HSE06 gives silver in an interstitial position in alpha-Al2O3 in #167 (charge +2, spin 1/2, about Ci symmetry, nucleus: Al with 6 O at 1.82 to 1.99 Å, 3.71 Å from the atom with the most spin, mean of 2 alike) (remark: the isotropic part lacks core polarization) an isotropic ²⁷Al hyperfine coupling a of 1.70 MHz and an axial ²⁷Al hyperfine coupling b (A∥ = a + 2b) of 0.91 MHz.

PBE0-D3(BJ)//ωB97X-D3(BJ) gives the gas-phase dissociative ionization e⁻ + Pt(CO)3(CNMe) → Pt(CO)2(CNMe) + CO⁺ + 2 e⁻ (CNMe: methyl isocyanide) (remark: not checked against measurements) a thermochemical threshold energy at 0 K of 14.71 eV.

r²SCAN+rVV10//rev-vdW-DF2 predicts that F-precovered Ru(0001) (11.8 × 10¹⁴ F cm⁻²): H2* → 2 H* (supercell area of 1.02 nm²) (remark: the same calculation in rev-vdW-DF2 missed its lab check on clean surfaces' barriers; it binds differently on the clean surface) has an energy of the transition state less that on the clean surface, both relative to the gas of 0.97 eV.

HSE06 predicts that Ce on Sc's site in ScAl7N8 in Cm (an ordered alloy) (remark: a charge may not be stable; a further charge may be stable; not checked against measurements) has a highest stable charge of 1 e.

PBEsol on HSE06 geometries gives a pair made of a germanium dopant on a silicon site and copper in an interstitial position in α-quartz SiO2 (charge 0, spin 1/2, about C1 symmetry, nucleus: O with 2 Si at 1.65 to 1.66 Å and 1 Cu at 1.98 Å, 1.98 Å from the atom with the most spin) (remark: this charge is never the stable one; the sign means little, as η is near 1) a quadrupole coupling eQVzz/h of ¹⁷O of 4.71 MHz.

rev-vdW-DF2//r²SCAN+rVV10 gives the reaction O-H* + Ta(NMe2)5 → O-Ta(NMe2)4* + HNMe2 (first ligand exchange) on hydroxylated m-ZrO2(001), OH_br density = 7.5 nm⁻² (br = bridging) (1.07 nm² supercell) (remark: r2SCAN+rVV10 missed its lab check on barriers; the path ends above the lowest product, and the step's own rise may be far lower) an overall barrier (largest rise from any state to a later one, desorption included) of 0.85 eV.

r²SCAN-D4/SMD//B3LYP-D4 with no outer waters predicts that the aqueous conversion of [Cu(C2H4NO2)(H2O)] (distorted T-shaped, singlet, ligand bound by 1 O on N and 1 carbonyl O, protonated at amide N) to [Cu(C2H4NO2)(H2O)2] (T-shaped, singlet, ligand bound by 1 amide N, protonated at O on N) (balanced by liquid water; ligand, in any protonation state: acetohydroxamate) (remark: not checked against measurements) has a standard Gibbs energy change at 25 °C of 11.8 kJ/mol.

r²SCAN+rVV10 predicts that the band of the antisymmetric Si-C stretch of CH3 bonded to Si (mixed with the rock of CH3 bonded to Si; 2 modes per cell) at the reacting site after the step O-H* + SiMe3(NMe2) → O-SiMe3* + HNMe2 on hydroxylated monoclinic HfO2(001), with 7.6 bridging OH per nm² (1.1 nm² cell) (remark: not checked against measurements; the product may have lower forms) has an infrared intensity (per cell, field normal to the surface) of 0.4 km/mol.

rev-vdW-DF2//r²SCAN+rVV10 predicts that an otherwise bare NiO(100) slab with adsorbed acetic acid (coverage 0.73 per nm², reacted: split into C2H3O2 (on Ni) and H (on O), 1 O-H bond opened) (remark: not checked against measurements; no Hubbard U; other products may be lower) has a reactive adsorption energy from the gas (negative if exothermic) of -1.14 eV.

r2SCAN predicts that a cerium dopant on a gallium site in α-Ga2O3 has a Bader charge of the Ce atom (defect charge +1) of 2.38 e.

HSE06 on r²SCAN+rVV10 geometries predicts that (Na, Ga)-codoped ZnO in the rocksalt structure (8.33% and 8.33% of cation sites, respectively) (fully relaxed, single Zn40Na4Ga4O48 SQS) (remark: this method missed its lab check) has a calculated band gap (counting any defect levels) of 2.81 eV.

DD-r²SCAN gives a pair made of a carbon dopant on a nitrogen site and hydrogen in an interstitial position in beta-Si3N4 (N site with 3 Si ligands, mean bond length 1.74 Å, net spin moment 1 μB when the charge is -1 and 0 μB when it is -2, metastable geometry at charge -1) (remark: one charge is never the lowest (negative U); the pair isn't bound at some charges; such values missed their lab check) a relaxation energy (charge -1, from the geometry of charge -2) of 1.50 eV and a relaxation energy (charge -2, from the geometry of charge -1) of 3.43 eV.

PBEsol on HSE06 geometries predicts that C on O's site next to C on O's site in HfZrO4 in Pc (polar orthorhombic phase, Hf and Zr in alternate (001) planes, charge -1, spin 1/2, on the O site with 2 Hf and 2 Zr at a mean 2.19 Å and the O site with 2 Hf and 2 Zr at a mean 2.19 Å, about C1 symmetry, nucleus: Zr with 6 O at 2.04 to 2.76 Å and 2 C at 2.17 to 2.21 Å, 2.21 Å from the atom with the most spin) (remark: hardly checked against measurements for such a metal; this charge is never the stable one; the isotropic part lacks core polarization) has an axial ⁹¹Zr hyperfine coupling b (A∥ = a + 2b) of 1.04 MHz.

r2SCAN gives a pair made of a germanium dopant on an yttrium site and hydrogen in an interstitial position in cubic Y2O3 in #206 (lowest-energy configuration for each charge state) (remark: the pair may not be bound; not checked against measurements) a relaxation volume (charge -2, Fermi level at the valence band top) of 10.6 Å³, a relaxation volume (charge -2, Fermi level at the conduction band bottom) of 1.9 Å³, a slope of the formation energy with tensile biaxial strain in the (001) plane (charge -2, Fermi level at the valence band top, minimum over orientations) of -119 meV/%, a slope of the formation energy with tensile biaxial strain in the (001) plane (charge -2, Fermi level at the valence band top, maximum over orientations) of -80 meV/%, a slope of the formation energy with tensile strain under uniaxial stress along [110] (charge -2, Fermi level at the valence band top, minimum over orientations) of -76 meV/% and a slope of the formation energy with tensile strain under uniaxial stress along [110] (charge -2, Fermi level at the valence band top, maximum over orientations) of 12 meV/%.

HISS + one-dimensional multiphonon theory with HSE06 coupling gives a copper dopant on a gallium site in GaP (net magnetization 2 μB (q = 0), 1 μB (q = -1)) (remark: from an extrapolated curve; other routes probably dominate; such values missed their lab check badly, and real capture can be far faster) a direct multiphonon capture cross-section at 300 K (hole capture at charge -1) of 8.3e-15 cm².

r²SCAN+rVV10 predicts that Be-Ti codoped zincblende AlN with 12.5% and 12.5% of the cations replaced, respectively (fully relaxed, single Al36Be6Ti6N48 SQS) has an effective coordination number of N of 4.0 and a mean bond length of N of 1.884 Å.

PBEsol on rescaled r²SCAN geometries predicts that an isolated [111] wire in vacuum, 0.44 nm in diameter, of OsSi in #221 (6-atom Os3Si3 repeat unit) (remark: this method missed its lab check on elements' work functions) has a work function of 4.63 eV.

rev-vdW-DF2 predicts that the band of the Al-N stretch of NH2 bonded to Al (mixed with the motion of the slab's own bonds; rock of NH2 bonded to Al; 4 modes per cell) at the reacting site before the step N-H* + Hf(NMe2)4 → N-Hf(NMe2)3* + HNMe2 on AlN(10-10) surface with each top-layer Al capped by one NH2 and each top-layer N by one H (0.9 nm² surface cell) (remark: not checked against measurements) has an infrared intensity (per cell, field normal to the surface) of 9.7 km/mol.

harmonic transition-state theory on rev-vdW-DF2 predicts that the reaction Al(CH3CH(CH2)CH3)2(Me-amd)* → Al(CH3CH(CH2)CH3)(Me-amd)* + CH3CH(CH2)CH3* on Al-terminated θ-CuAl2(001) (Me-amd: N,N'-dimethylacetamidinate) (remark: this method missed its lab check on barriers) has a log10 of the reaction probability per collision from the gas (300 °C) of -0.1.

r²SCAN+rVV10 gives a ruthenium dopant on a magnesium site in ordered Mg0.75Cd0.25Te in #215 (atomically ordered alloy) a distance from the Ru atom to its nearest neighbour, Te (charge +2) of 2.56 Å, a displacement of the Ru atom from the lattice site (charge +2) of 0.02 Å, a distance from the Ru atom to its nearest neighbour, Te (charge +1) of 2.60 Å, a displacement of the Ru atom from the lattice site (charge +1) of 0.13 Å, a distance from the Ru atom to its nearest neighbour, Te (charge -1) of 2.71 Å and a displacement of the Ru atom from the lattice site (charge -1) of 0.00 Å.

r²SCAN+rVV10 + harmonic transition-state theory on rescaled r²SCAN geometries and vibrations gives Br migration by the interstitial mechanism in Ni3Al in Pm-3m (on the way Br takes a site of Ni and pushes that atom out, under 1 bar each of HBr and H2, as if the solution stayed dilute and no compound formed) (remark: not checked against measurements; run without spin, though r2SCAN would give the crystal moments; the small cell strains the interstitial, raising its energy; the small cell strains the saddle, raising its energy) a log10 of the permeability in atoms/(m s) (100 °C) of -78.3, a log10 of the permeability in atoms/(m s) (400 °C) of -35.9 and a log10 of the permeability in atoms/(m s) (800 °C) of -16.2.

r2SCAN gives layered hexagonal (held flat) AlN with C on 4.17% of the anion sites and O on 4.17% of the anion sites (stress-free, Al48C2N44O2 cell) (remark: the same calculation in HSE06 missed its lab check) a calculated band gap (counting any defect levels) of 3.82 eV.

r2SCAN predicts that an O atom (bonded to 3 In and 1 Zn; 2.31 Å from the defect) at an O vacancy holding two H (charge 0; as two H on metals; the missing O was bonded to 4 In; nearest metals In at 1.9 Å, In at 2.1 Å, In at 2.4 Å, In at 2.6 Å and In at 3.4 Å) in amorphous In-Zn oxide (In:Zn = 2:1) (remark: not checked against measurements; a learned potential made the glass; with the core hole its sign may differ) has an initial-state O 1s binding-energy shift (relative to its element's mean in the defect-free film) of 0.27 eV and an initial-state O 1s binding-energy shift (relative to the same atom without the defect) of -0.30 eV.

rev-vdW-DF2 predicts that HCl adsorbed on Ni-terminated δ-Ni2Si(100) (axes b < a < c) precovered with 2.9 PF3 per nm² (1.05 nm² cell) (remark: this method missed its lab check on clean surfaces) has an adsorption energy (negative if bound) of -0.51 eV.

r2SCAN gives an O atom (bonded to 1 Ga and 2 Zn; 2.89 Å from the defect) at interstitial H (charge -1; as H on metal; nearest metals Zn at 1.6 Å, Zn at 1.7 Å, Zn at 2.9 Å, Zn at 3.1 Å and Zn at 3.2 Å) in amorphous In-Ga-Zn-O (In:Ga:Zn = 1:3:6) (remark: not checked against measurements; a learned potential made the glass; usually not the lowest form at this charge; includes a lasting rearrangement of the glass; without the cell's charged background, about 0.2 eV higher per unit of positive charge; with the core hole its sign may differ) an initial-state O 1s binding-energy shift (relative to its element's mean in the defect-free film) of 0.05 eV and an initial-state O 1s binding-energy shift (relative to the same atom without the defect) of 0.03 eV.

PBE0-D3(BJ)//ωB97X-D3(BJ) gives the pre-reaction complex of the gas-phase ligand exchange TiHI3 + AlH3 → TiH2I2 + AlH2I (spin multiplicity 1) (remark: not checked against measurements) an enthalpy at 298 K relative to the separated reactants of -157.3 kJ/mol.

rev-vdW-DF2 gives the reaction Ti(N(CH3)2)2Cl2* → Ti(N(CH3)2)2Cl* + Cl* on Al-terminated Al3Ti(110) precovered with 8.6 C per nm² (supercell area of 1.4 nm²) (remark: this method puts whole depositions too far uphill; the surface itself rearranges; the layer rearranges into a lower form than its reference; it may split as it lands; the layer rearranges into a higher form than its reference, and a lower one may exist; an adsorbed state may be short-lived; the layer has a lower arrangement that the search missed; may include a further rebuilding of the surface) a reaction energy (each species adsorbed separately) of -0.88 eV.

RPBE ΔSCF on r²SCAN+rVV10 geometries predicts that an O atom (in C6O5W; bonded to C; O-C 1.15 Å; one of 2 alike) of reacted W(CO)6 (split into C6O5W (on Si and Ti) and O (on Si and Ti)) on bare C54-phase TiSi2(001) (surface coverage 0.64 nm⁻²) (remark: its lab check passed, but had no case like this; the thin slab distorts; the surface is metastable, as it has a lower form; other products may be lower; a charge-transfer final state, so the main line may lie higher) has a core-level O 1s binding energy (from the Fermi level, calibrated to one measured line) of 532.68 eV.

r²SCAN on r²SCAN+rVV10 geometries gives a surface N atom (bonded to 3 Ti, and to Ti of the adsorbate; 0.1 Å above the adsorbate-free surface's top heavy atom) beside the adsorbed product of the step N-H* + TiF4 → N-TiF3* + HF on TiN(111), with a full layer of NH in the places of the next N (coverage 1.08 per nm²) (remark: an idealized termination; the product may have lower forms) a Bader charge of N (ground state) of -1.53 e and a Bader charge of N (with the core hole, counting its charge) of -1.32 e.

r2SCAN gives an isolated [110] wire in vacuum, 0.43 nm in diameter, of Mo3Si in #223 (7-atom Mo5Si2 repeat unit) (remark: magnetic here, unlike the bulk, perhaps spuriously) a mean change in bond length on relaxing from the ideal cut of -5.0 % and a largest distance between nuclei across the wire of 3.5 Å.

r2SCAN gives vacancy-mediated cadmium diffusion in Ta2AlC in #194 (Al-site substitutional–vacancy pair, vacancy also on the Al site) a magnetic moment of Cd (in the lowest state) of 0 μB, a relaxation volume (in the lowest state) of 4.1 Å³, a shortest Cd-Ta distance (in the lowest state) of 2.88 Å and a shortest Cd-Al distance (in the lowest state) of 3.07 Å.

r2SCAN predicts that an extra Hf atom in amorphous Ta75Si25 (relaxed from the largest voids, mean over sites) (remark: a learned potential made the glass) has a Bader charge of Hf (at rest) of 1.16 e, a Bader volume of Hf (at rest) of 14.5 Å³, a magnetic moment of Hf (at rest) of 0 μB and a distance from Hf to its nearest atom (at rest) of 2.65 Å.